According to B3LYP-D4/C-PCM with 12 explicit outer waters, the aqueous species Al(C6H5O7)(OH)(H2O)2⁻ (octahedral, singlet, ligand bound by 1 alcohol OH and 2 carboxyl O, protonated at coordinated alcohol O; ligand, in any protonation state: citrate) has an average bond distance between Al and the carboxyl O of the ligand of 1.923 angstrom, a mean bond length from Al to the ligand's alcohol OH of 2.000 Å, a mean Al–O(hydroxido) bond length of 1.802 angstrom, an average aluminum–water bond length of 1.910 angstrom, a number of solute–outer water hydrogen bonds with the solute as donor of 4 and a number of H-bonds accepted by the solute from the outer waters of 8.
At the B3LYP-D4/C-PCM with 12 explicit outer waters level, [Al(C3H7NO2)(OH)(H2O)4]2+ in water (octahedral, singlet, ligand bound by 1 carboxyl O, protonated at amine N; ligand, in any protonation state: β-alaninate) shows an average bond distance between Al and the carboxyl O of the ligand of 1.915 angstrom, a mean Al–O(hydroxido) bond length of 1.829 angstrom, an average aluminum–water bond length of 1.937 angstrom, a number of solute–outer water hydrogen bonds with the solute as donor of 8 and a number of H-bonds accepted by the solute from the outer waters of 3.
At the B3LYP-D4/C-PCM with 12 explicit outer waters level, [Al(C7H4O3)(H2O)4]⁺(aq) (octahedral, singlet, ligand bound by 1 carboxyl O and 1 phenolic O; ligand, in any protonation state: salicylate) shows an average bond distance between Al and the carboxyl O of the ligand of 1.844 angstrom, a mean bond length from Al to the ligand's phenolic O of 1.857 Å, an average aluminum–water bond length of 1.930 angstrom, a number of solute–outer water hydrogen bonds with the solute as donor of 8 and a number of H-bonds accepted by the solute from the outer waters of 3.